Task: estimate the GGA-PBEsol result for NaScTi2O6 (P4/mmm, No. 123).
Answer: E_f -2.90 eV atom⁻¹

Q: What does DFT-LDA give for tetragonal zirconia (uniaxial ε_[110] = +3%, ε⊥ = 0) (remark: doubtful)?
A: The directional harmonic mean hole mass ⟨1/mh*⟩⁻¹ is 1.373 m0.

Q: What does MACE-MPA-0 (machine-learned potential) give for Pb2HfZrO6 (P4/mmm) (remark: without LO-TO splitting)?
A: The ω_max(Γ) is 740 cm⁻¹.

Q: What does GGA-PBEsol give for GaAlO3 (Cm, No. 8) (ε_[001] = -1.5%, uniaxial)?
A: The volume per atom is 9.9 Å^3/atom.